At the r2SCAN+rVV10//rev-vdW-DF2 level, adsorbed IrHF5 on Al/Ir-terminated IrAl(110) (remark: the same calculation in rev-vdW-DF2 missed its lab check; some starts fell apart, so it may be short-lived) shows a formation energy relative to Ir(s), HF(g) and H2(g) of 0.34 eV.
At the rev-vdW-DF2 level, Ru(cyclo[CH2CHCHCHCHCH])(PhEt) adsorbed on Ru(0001) (PhEt: ethylbenzene) (remark: this method missed its lab check) shows a formation energy relative to Ru(s), CH4(g) and H2(g) of 11.32 eV.
At the HSE06 (relaxed in HSE06) level, interstitial O in amorphous In-Zn oxide (In:Zn = 1:5) (at a site where it rests at charge 0 as a peroxide ion, with O bonded to Zn at 1.96 Å, Zn at 2.01 Å, Zn at 2.17 Å, and O bonded to Zn at 2.05 Å, In at 2.20 Å, Fermi level at the conduction band minimum, against ½O2) (remark: a learned potential made the glass; not checked against measurements, and a related check on crystals missed; one site in one model) shows a formation energy at charge 0 of 1.13 eV and a formation energy at charge -2 of -0.08 eV.
According to rev-vdW-DF2, CHCHCHCHC(C)O on Ir(211) (remark: this method missed its lab check) has a formation energy relative to CH4(g), H2O(g) and H2(g) of 5.35 eV.
At the RPBE//rev-vdW-DF2 level, adsorbed NH on Al/Sc-terminated Al3Sc(111) (remark: the same calculation in rev-vdW-DF2 missed its lab check) shows a formation energy w.r.t. NH3(g) + H2(g) of -0.71 eV.
At the r²SCAN level, interstitial O in a non-crystalline In-Ga-Zn mixed oxide (In:Ga:Zn = 3:2:1 by moles of metal) (at a site where it rests at charge 0 as a peroxide ion, with O bonded to Ga at 1.94 Å, Ga at 2.00 Å, and O bonded to Zn at 1.97 Å, Zn at 2.35 Å, Fermi level at the conduction band minimum, against ½O2) (remark: a learned potential made the glass; not checked against measurements, and a related check on crystals missed; a single hole may be bound too weakly; one site in one model) shows a formation energy at charge -1 of 0.29 eV.
According to HSE06 (relaxed in HSE06), an interstitial N2 molecule in amorphous In-Ga oxide (In:Ga = 1:5) (at a site beside a void where it rests at charge 0 as an N2 molecule, with N bonded to no metal, and N bonded to no metal, Fermi level at the conduction band minimum, against N2 gas) (remark: a learned potential made the glass; not checked against measurements; without dispersion; one site in one model) has a formation energy at charge 0 of 1.54 eV.
At the RPBE//rev-vdW-DF2 level, CH2 on Mo(110) (remark: the same calculation in rev-vdW-DF2 missed its lab check) shows a formation energy w.r.t. CH4(g) + H2(g) of 0.71 eV.
According to RPBE//rev-vdW-DF2, CNH* on Si-terminated TiSi2(021) (C49 phase, cell with a < c < b) (remark: the same calculation in rev-vdW-DF2 missed its lab check) has a formation energy relative to CH4(g), NH3(g) and H2(g) of 2.49 eV.
According to HSE06 (relaxed in HSE06), an O vacancy occupied by two H in amorphous In-Ga-Zn oxide with In:Ga:Zn = 1:1:2 (average over sites, Fermi energy at the conduction band bottom, with respect to ½O2 and ½H2) (remark: a learned potential made the glass; not checked against measurements) has a formation energy at charge +2 of 2.88 eV and a formation energy at charge 0 of 3.54 eV.
At the optB88-vdW//rev-vdW-DF2 level, the (CH3)3CN/MoSi2(112) adsorption system (tetragonal phase, Si-terminated, 16.9 Si/nm² preadsorbed) (1.24 nm² surface supercell) (remark: the same calculation in rev-vdW-DF2 missed its lab check on clean surfaces; the surface itself rearranges; the layer rearranges into a lower form than its reference) shows a formation energy relative to CH4(g), NH3(g) and H2(g) of 1.22 eV and a coverage-induced change in adsorption energy from the clean surface (positive if weaker) of -0.37 eV.
According to optB88-vdW//rev-vdW-DF2, adsorbed CH3C(CH3)NCH on Ni/Si-terminated NiSi(111) (remark: the same calculation in rev-vdW-DF2 missed its lab check) has a formation energy relative to CH4(g), NH3(g) and H2(g) of 2.85 eV.
According to RPBE//rev-vdW-DF2, Me-amd adsorbed on Al-terminated RuAl(100) (Me-amd: N,N'-dimethylacetamidinate) (remark: the same calculation in rev-vdW-DF2 missed its lab check) has a formation energy relative to CH4(g), NH3(g) and H2(g) of 3.80 eV.
At the rev-vdW-DF2 level, Ta(NH2)(HF)F3_ad on N-term. ε-TaN(10-11) (remark: this method missed its lab check) shows a formation energy (reference phases: Ta(s), HF(g), NH3(g), H2(g)) of -7.55 eV.
According to HISS, a-InGaZnO (In:Ga:Zn = 1:2:1) with one O atom replaced by N (O site originally coordinated by Ga (1.85 Å), Zn (1.94 Å) and In (2.27 Å), EF at the CBM, referenced to ½N2 and ½O2) (remark: a learned potential made the glass; not checked against measurements, and a related check on crystals missed; a single hole may be bound too weakly; one site in one model) has a formation energy at charge 0 of 4.44 eV.
According to r²SCAN, fluorine substituting for oxygen in amorphous InGaZnO4 with a low density of 5.24 g/cm³ (O position with first-shell Zn at 2.02, 2.04 Å and In at 2.22, 2.23 Å in the undefected host, EF at the CB minimum, (1/2)F2 and (1/2)O2 as energy references) (remark: a learned potential made the glass; not checked against measurements; one site in one model) has a formation energy at charge +1 of -1.19 eV.
According to r2SCAN+rVV10//rev-vdW-DF2, CCHCHCCHCHCHCO on Rh(211) (remark: the same calculation in rev-vdW-DF2 missed its lab check; the slab's lower magnetic state isn't used) has a formation energy relative to CH4(g), H2O(g) and H2(g) of 8.32 eV.
According to r2SCAN+rVV10//rev-vdW-DF2, adsorbed CH2CH on Al/Ni-terminated NiAl(110) (remark: the same calculation in rev-vdW-DF2 missed its lab check) has a formation energy w.r.t. CH4(g) + H2(g) of 2.47 eV.
At the r2SCAN+rVV10//rev-vdW-DF2 level, the cyclic fragment cyclo[CH2CHCHCHCHCHCHCH] on the Si-terminated PtSi(011) slab (cell axes b < a < c) (remark: the same calculation in rev-vdW-DF2 missed its lab check) shows a formation energy w.r.t. CH4(g) + H2(g) of 8.39 eV.
According to HSE06, substitutional N on the O site in amorphous In-Ga-O (In:Ga = 1:1) (O position with first-shell Ga at 1.82, 2.01 Å and In at 2.16, 2.20 Å in the undefected host, EF at the CB minimum, (1/2)N2 and (1/2)O2 as energy references) (remark: a learned potential made the glass; not checked against measurements, and a related check on crystals missed; a single hole may be bound too weakly; one site in one model) has a formation energy at charge 0 of 4.79 eV.
At the RPBE//rev-vdW-DF2 level, SiH2OC(CH3)(CHC(CH3)(O))* on Co(0001) (remark: the same calculation in rev-vdW-DF2 missed its lab check) shows a ΔE_form (ref. CH4(g), H2O(g), SiH4(g), H2(g)) of 5.82 eV.
At the DD-PBE0 level, interstitial Cl in a non-crystalline In-Ga-Zn mixed oxide (In:Ga:Zn = 2:1:1 by moles of metal) (at a site where it rests at charge -1 as a chloride ion, with Cl bonded to Zn at 2.53 Å, Ga at 2.58 Å, In at 2.68 Å, Fermi level at the conduction band minimum, against ½Cl2) (remark: a learned potential made the glass; not checked against measurements; one site in one model) shows a formation energy at charge -1 of -0.69 eV.
According to r2SCAN+rVV10//rev-vdW-DF2, adsorbed CH3N on N/Ti-terminated TiN(100) (remark: the same calculation in rev-vdW-DF2 missed its lab check) has a formation energy relative to CH4(g), NH3(g) and H2(g) of 1.31 eV.
According to DD-PBE0, a-InGaZnO (In:Ga:Zn = 2:1:2) with one O atom replaced by N (Fermi level at the conduction band edge, reference states ½N2 and ½O2, oxygen site with original nearest neighbors Ga (1.90 Å) and In (2.04, 2.11 Å)) (remark: a learned potential made the glass; not checked against measurements, and a related check on crystals missed; one site in one model) has a formation energy at charge +1 of 5.81 eV and a formation energy at charge -1 of 3.19 eV.
At the rev-vdW-DF2 level, Si-terminated TiSi(210) (lattice constants b < c < a) with adsorbed CH (remark: this method missed its lab check) shows a formation energy w.r.t. CH4(g) + H2(g) of 1.19 eV.
According to r2SCAN+rVV10//rev-vdW-DF2, SiI2OCH3(ads) on TaSi2(10-12) with Si termination (remark: the same calculation in rev-vdW-DF2 missed its lab check) has a formation energy with gas-phase CH4, H2O, SiH4, HI and H2 molecules as reference of -2.58 eV.
According to HSE06, oxygen vacancy (V_O) in a-In2O3 (mean over 14 sites with 4 In around the O site, Fermi level at the conduction band minimum, against ½O2) (remark: a learned potential made the glass; not checked against measurements) has a formation energy at charge +2 of 1.93 eV.
At the optB88-vdW//rev-vdW-DF2 level, SiOCH(CH2N(CH3)2)(CH3) adsorbed on Si-terminated NiSi2(111) (remark: the same calculation in rev-vdW-DF2 missed its lab check) shows a formation energy with gas-phase CH4, NH3, H2O, SiH4 and H2 molecules as reference of 3.01 eV.
According to HISS, interstitial H near the interface of amorphous Al2O3 on amorphous In3GaZn2O8 (0.5 Å into the amorphous In3GaZn2O8 from interface 1, bonded to 1 O at charge +1, bonded to 1 In + 1 Zn at charge -1, Fermi level at the VBM of amorphous In3GaZn2O8, against H2 molecules) (remark: one site in one model; not checked against measurements) has a formation energy of the defect with charge q = 0 of 2.37 eV and a formation energy of the defect with charge q = -1 of 4.30 eV.
At the RPBE//rev-vdW-DF2 level, Al(CH3CH(CH2)CH3)(iPr-amd) adsorbed on Al-terminated θ-CuAl2(001) (iPr-amd: N,N'-diisopropylacetamidinate) (remark: the same calculation in rev-vdW-DF2 missed its lab check) shows a formation energy (reference phases: Al(s), CH4(g), NH3(g), H2(g)) of 11.44 eV.
According to r2SCAN+rVV10//rev-vdW-DF2, TiCp adsorbed on Al-terminated Al3Ti(110) (remark: the same calculation in rev-vdW-DF2 missed its lab check) has a formation energy relative to Ti(s), CH4(g) and H2(g) of 4.30 eV.
According to HSE06, H_i near the a-HfO2/a-SiO2 interface (d = 2.5 Å from interface 2 into a-SiO2, bonding: 1 O (q = +1), 1 Si (q = -1), EF = VBM of a-HfO2, reference: molecular H2) (remark: one site in one model; includes a wider rearrangement of the stack; not checked against measurements) has a formation energy of the defect with charge q = +1 of -3.38 eV.